Simulation summary

Calculations on Fe substituting for Ga (site 1 of 3) in Ga7AlAs8 in Fmm2 (1 in 21) with DFT (r2SCAN) yield a M_tot per cell of 5 μ_B and a highest spin moment of any atom of 3.594 μ_B.
Calculations on As-site Mo (6-fold site) in α-As2Te3 in C2/m, No. 12 (12.5% Mo-doped) with PBEsol+SOC yield a M_tot per cell of 2.99 μ_B, a highest spin moment of any atom of 2.014 μ_B and a maximum absolute site-resolved orbital moment m_orb of 0.004 μ_B.
Calculations on Br-site Se in alpha-BeBr2 (12.5% Se-doped) with r2SCAN+rVV10 yield a M_tot per cell of 1 μ_B and a highest spin moment of any atom of 0.509 μ_B.
With optB86b-vdW, we obtain for O-site Cl (2-fold site) in hexagonal KLiSO4 (substituted fraction x = 1/24) a M_tot per cell of 1 μ_B and a highest spin moment of any atom of 0.256 μ_B.